wolframite-type InNbO4, silver on the indium site (AgIn), 25% Ag-doped | TASK | highest spin magnetic moment among all atomic sites: 0.784 μ_B